Computed values

Crystal & System & Functional & Remark & Initial-state Zn 1s core-level binding energy shift relative to the Zn average in the defect-free film [eV] & ΔE_B(Zn 1s, initial state) with respect to the same site in the defect-free cell [eV] \\
\hline
amorphous InGaZnO_x (In/Ga/Zn molar ratio 1/3/6) & Zn atom (bonded to 4 O; to 5 O without the defect; 2.31 Å from the defect) at an O vacancy (charge 0; the missing O was bonded to 2 Ga and 2 Zn; nearest metals Ga at 1.5 Å, Zn at 1.6 Å, Zn at 2.3 Å, Ga at 2.7 Å and Ga at 3.5 Å) & DFT (r2SCAN) & not checked against measurements; a learned potential made the glass; with the core hole its sign may differ & 0.32 & 0.35 \\
amorphous Ga-Zn oxide (Ga:Zn = 1:2) & Zn atom (bonded to 4 O; 2.66 Å from the defect) at an O vacancy (charge +2; the missing O was bonded to 3 Zn; nearest metals Zn at 2.1 Å, Zn at 2.7 Å, Zn at 2.7 Å, Ga at 3.2 Å and Zn at 3.3 Å) & DFT (r2SCAN) & not checked against measurements; a learned potential made the glass; includes a lasting rearrangement of the glass; without the cell's charged background, about 0.2 eV higher per unit of positive charge; with the core hole its sign may differ & 0.62 & 0.03 \\
amorphous indium-zinc oxide (1:2 In:Zn) & Zn atom (bonded to 4 O; 3.72 Å from the defect) at interstitial H (charge -1; as H on metal; nearest metals Zn at 1.6 Å, Zn at 1.9 Å, In at 2.2 Å, Zn at 3.0 Å and In at 3.4 Å) & DFT (r2SCAN) & not checked against measurements; a learned potential made the glass; usually not the lowest form at this charge; without the cell's charged background, about 0.2 eV higher per unit of positive charge; with the core hole its sign may differ & -0.04 & 0.04 \\
amorphous indium-zinc oxide (1:3 In:Zn) & Zn atom (bonded to 5 O; to 4 O without the defect; 3.95 Å from the defect) at an O vacancy holding two H (charge 0; as two H on metals; the missing O was bonded to 1 In and 3 Zn; nearest metals In at 2.0 Å, Zn at 2.1 Å, Zn at 2.1 Å, Zn at 2.3 Å and In at 3.3 Å) & DFT (r2SCAN) & not checked against measurements; a learned potential made the glass; with the core hole its sign may differ & -0.26 & -0.08 \\
amorphous InGaZnO_x (In/Ga/Zn molar ratio 2/1/3) & Zn atom (bonded to 4 O; 3.55 Å from the defect) at an O vacancy holding one H (charge -1; as H on metal; the missing O was bonded to 2 In and 2 Zn; nearest metals Zn at 1.5 Å, In at 1.7 Å, Zn at 2.1 Å, In at 2.5 Å and In at 3.5 Å) & DFT (r2SCAN) & not checked against measurements; a learned potential made the glass; it may ionize in a larger cell; metals trap two of the electrons, and in HSE06 such forms are almost never as stable as charge +1; without the cell's charged background, about 0.2 eV higher per unit of positive charge; with the core hole its sign may differ & -0.39 & -0.05 \\
amorphous In-Zn oxide (In:Zn = 1:5) & Zn atom (bonded to 4 O; 3.39 Å from the defect) at an O vacancy holding one H (charge +1; as H on metal; the missing O was bonded to 4 Zn; nearest metals Zn at 1.9 Å, Zn at 2.0 Å, Zn at 2.0 Å, Zn at 2.6 Å and In at 3.0 Å) & DFT (r2SCAN) & not checked against measurements; a learned potential made the glass; without the cell's charged background, about 0.2 eV higher per unit of positive charge; with the core hole its sign may differ & 0.05 & -0.17 \\